## tetragonal Fr2RbNbTe4 (I-42m, tetragonal)
HSEsol results
computed band gap: 1.9 eV

## NbCo2Al3 (P4/mmm), neutral Al vacancy (4-fold site), 24-atom cell, from the pure elements
HSE results
remark: doubtful: it includes the strain energy of another functional's geometry
formation energy: 3.2 eV

## monoclinic AgAlSTe (Cc, monoclinic)
rSCAN results
computed band gap: 1.9 eV

## tetragonal CsCdAs(100) surface (P4/nmm, tetragonal), 13.8 Å film
MS1 results
ionization potential: 2.8 eV

## ZrNiCuAl (F-43m), Pb substituting for Al, 1 in 8
r²SCAN results
remark: doubtful
substitution energy: 1.4 eV

## tetragonal Ta4VMo (P4/mmm, tetragonal)
r²SCAN results
lattice constant a: 3.217 Å
lattice constant c: 9.748 Å
density: 14.33 g/cm³
mean distance to the nearest neighbour: 2.752 Å
shortest distance between two atoms: 2.737 Å

## TiVGe (P4/nmm)
r²SCAN+rVV10 results
volume: 15 Å³ per atom

## monoclinic Ca2Al3Se6 (C2/m, monoclinic)
AM05 results
remark: doubtful: it includes the strain energy of another functional's geometry
formation energy: -1.1 eV per atom

## orthorhombic SrLaCuTe3 (Cmcm, orthorhombic), magnesium replacing copper, 1 in 6
HSE results
computed widest gap near the Fermi level: 1.362 eV
computed gap between filled and empty levels: 0.000 eV

## hexagonal Mn5Co(10-10) surface (P-62m, hexagonal), 7.4 Å film
PBEsol+DMFT results
largest lasting moment of a d shell in the paramagnet: 3.466 μB
largest instantaneous moment of a d shell: 3.639 μB

## monoclinic ordered Cd0.25Zn0.75Te(010) surface (Cm, monoclinic), 6.5 Å film
HSE results
computed smallest direct gap: 2.520 eV

## tetragonal BaEuFe2O5 (P4/mmm, tetragonal), neutral missing iron atom, 36-atom cell, from the pure elements
GGA-PBEsol results
remark: not the ground state
formation energy: 1.0 eV

## rhombohedral KO3Br(11-20) surface (R3m, rhombohedral), 11.9 Å film
LDA results
surface energy: 0.3 J/m²

## Rb2NaLaF6 (I4/m), (100) surface, 9.5 Å film
GGA-PBEsol results
surface energy: 0.4 J/m²

## orthorhombic In2Sn5 (Immm, orthorhombic)
r²SCAN results
volume: 28 Å³ per atom

## monoclinic ordered LiSn0.5Ge0.5S2 (Cm, monoclinic), neutral tin interstitial, 32-atom cell
r²SCAN0 results
computed widest gap near the Fermi level: 2.183 eV
computed gap between filled and empty levels: 2.183 eV

## monoclinic Pd5Au2Zn2 (C2/m, monoclinic), neutral missing zinc atom, 36-atom cell
GGA-PBEsol results
density of states within about 0.4 eV of the Fermi level: 0.608 states/eV per atom

## Ta5Mn4Fe (P4/mmm), (101) surface, 8.9 Å film
GGA-PBEsol results
remark: doubtful
work function: 4.2 eV

## orthorhombic Cs2Sb (Pnma, orthorhombic), neutral missing antimony atom (11-fold site), 48-atom cell
LDA results
remark: doubtful
net spin moment of the cell: 0.000 μB

## Nb2W2SeTe7 (P3m1)
r²SCAN+rVV10 results
lattice constant a: 3.588 Å
lattice constant c: 27.93 Å

## Sr3Ga2As4 (C2/c)
r²SCAN0 results
computed band gap: 2.2 eV

## wurtzite BeO, hydrogen replacing oxygen, 1 in 36
r²SCAN results
substitution energy: 9.5 eV

## tetragonal ZrIn2Al (I4/mmm, tetragonal), silicon replacing aluminum, 1 in 9
HSE results
substitution energy: 0.1 eV

## trigonal Nb3MoAl2C2 (P3m1, trigonal), tantalum replacing niobium (site 1 of 3), 1 in 12
N12 results
substitution energy: 0.0 eV